Compound & System & Method & Intrinsic atomic orbital charge on the central Nb [e] & Intrinsic atomic orbital charge on the leaving O [e] \\
\hline
second TS in the aqueous Nb-O bond-breaking reaction between H3PO4 and the NbO(OH)2-ONbO(OH)2 cluster model of Nb2O5 & 3 further explicit waters, etchant at 1 mol/L, a path on which the metal first binds the new group; at this point: Nb-O breaks & ωB97M-V/SMD//B3LYP-D4 & 1.87 & -0.68 \\